First-principles data

With r2SCAN+D3(BJ)-ATM, we obtain for Nb substituting for Zr (next to 4 S and 2 Se) in ZrSSe (space group Pm) (1 in 8) (remark: doubtful) a M_tot per cell of 1 μ_B and a maximum spin magnetic moment on a single atom of 0.572 μ_B. With DFT (PBEsol), we obtain for Se_N in AgCNS (space group Pnnm, orthorhombic) (25% Se) a M_tot per cell of 1 μ_B and a maximum spin magnetic moment on a single atom of 0.336 μ_B. Calculations on P_Se in RbNa2TaSe4 (space group I-42m, tetragonal) (1 in 16) with HSE06 hybrid DFT yield a M_tot per cell of 1 μ_B and a maximum spin magnetic moment on a single atom of 0.284 μ_B. With EV93, we obtain for V substituting for Hf in Hf2MoO6 (space group C2/m) (12.5% V) (remark: doubtful) a M_tot per cell of 5 μ_B and a maximum spin magnetic moment on a single atom of 1.720 μ_B. With optPBE-vdW, we obtain for Pb_Li in Na2Li2RuO4 (space group C2/m, monoclinic) (1 in 6) (remark: not the ground state; doubtful: the moment doesn't fit the electron count, so bands are partly filled on this k-mesh) a M_tot per cell of 3.548 μ_B and a maximum spin magnetic moment on a single atom of 1.084 μ_B. Calculations on V_Zn⁰ (site 4 of 4) in CdZn2Te3 (space group P3m1, trigonal) (36-atom cell) with r2SCAN+rVV10 (remark: doubtful: the moment doesn't fit the electron count, so bands are partly filled on this k-mesh) yield a M_tot per cell of 0.706 μ_B and a maximum spin magnetic moment on a single atom of 0.079 μ_B. Calculations on Ru_Sn in Ruddlesden-Popper Ba2SnO4 (space group I4/mmm, tetragonal) (1 in 5) with r2SCAN meta-GGA yield a M_tot per cell of 2 μ_B and a maximum spin magnetic moment on a single atom of 1.242 μ_B. With DFT (PBEsol), we obtain for Li_i⁰ in LaLuNb2O8 (space group P2, monoclinic) (24-atom cell) a M_tot per cell of 1 μ_B and a maximum spin magnetic moment on a single atom of 0.137 μ_B. Calculations on Co_Sn in CdI2-type SnSe2 (1 in 9) with MS-PBEl (remark: doubtful: the moment doesn't fit the electron count, so bands are partly filled on this k-mesh) yield a M_tot per cell of 0.750 μ_B and a maximum spin magnetic moment on a single atom of 0.093 μ_B. With r2SCAN+rVV10, we obtain for V_Rb⁰ (5-fold site) in RbSO2H (space group C2/m, monoclinic) (40-atom cell) a M_tot per cell of 1 μ_B and a maximum spin magnetic moment on a single atom of 0.475 μ_B. Calculations on B_C in BaZnCO3F2 (space group P6_3/m, hexagonal) (25% B) with DFT (PBEsol) yield a M_tot per cell of 0.993 μ_B and a maximum spin magnetic moment on a single atom of 0.176 μ_B. Calculations on Mg_Al in Cu2InAlO4 (space group Imm2, orthorhombic) (1 in 4) with PBEsol+U yield a M_tot per cell of 1 μ_B and a maximum spin magnetic moment on a single atom of 0.133 μ_B. With r2SCAN+D3(BJ), we obtain for Ba substituting for K in CsKO2 (space group C2/c) (1 in 8) (remark: doubtful) a M_tot per cell of 0.111 μ_B and a maximum spin magnetic moment on a single atom of 0.002 μ_B. Calculations on V_Ba⁰ in BaSrNCl (space group R3m, rhombohedral) (28-atom cell) with DFT (PBEsol) yield a M_tot per cell of 2 μ_B and a maximum spin magnetic moment on a single atom of 0.470 μ_B. With r2SCAN meta-GGA, we obtain for Fe substituting for Mo (next to 4 Mo and 4 W) in WMo3 (space group Fm-3m) (4.17% Fe) (remark: doubtful: the moment doesn't fit the electron count, so bands are partly filled on this k-mesh) a M_tot per cell of 3.047 μ_B and a maximum spin magnetic moment on a single atom of 2.916 μ_B. With mBJ, we obtain for Si substituting for Tl in Cs2NaTlF6 (space group Fm-3m) (1 in 4) (remark: doubtful) a M_tot per cell of 1 μ_B. With rev-vdW-DF2, we obtain for Ga_S⁰ in Ga2SeS (space group R3m, rhombohedral) (28-atom cell) (remark: doubtful: the moment doesn't fit the electron count, so bands are partly filled on this k-mesh) a M_tot per cell of 0.791 μ_B and a maximum spin magnetic moment on a single atom of 0.114 μ_B. With TASK, we obtain for Te_Sb in RaCa2Sb2 (space group P-3m1, trigonal) (1 in 12) (remark: doubtful) a M_tot per cell of 0.336 μ_B and a maximum spin magnetic moment on a single atom of 0.008 μ_B. With HSE03, we obtain for V_Hf⁰ (next to 3 C and 3 N) in CrHfCN (space group P3m1, trigonal) (48-atom cell) a M_tot per cell of 30.82 μ_B and a maximum spin magnetic moment on a single atom of 2.645 μ_B. Calculations on Bi_S in Rb3KS2 (space group P-4m2, tetragonal) (1 in 8) with DFT (PBEsol) yield a M_tot per cell of 1 μ_B and a maximum spin magnetic moment on a single atom of 0.563 μ_B. Calculations on V_Sn⁰ in Sr2SnO4 (space group Pbam, orthorhombic) (28-atom cell) with r2SCAN+rVV10 yield a M_tot per cell of 0.000 μ_B and a maximum spin magnetic moment on a single atom of 0.847 μ_B. Calculations on Pb_Al (site 1 of 2) in Ga2Al3N5 (space group I-4m2, tetragonal) (1 in 15) with DFT-LDA yield a M_tot per cell of 0.926 μ_B and a maximum spin magnetic moment on a single atom of 0.281 μ_B. With DFT (PBEsol), we obtain for a neutral Cr vacancy in SrAgCrSe3 (space group P21/m) (24-atom cell) (remark: doubtful: the moment doesn't fit the electron count, so bands are partly filled on this k-mesh) a M_tot per cell of 6.789 μ_B and a maximum spin magnetic moment on a single atom of 2.759 μ_B. With optB88-vdW, we obtain for a neutral F vacancy in a sheet of ZrF4 (40-atom cell) a M_tot per cell of 1 μ_B and a maximum spin magnetic moment on a single atom of 0.157 μ_B.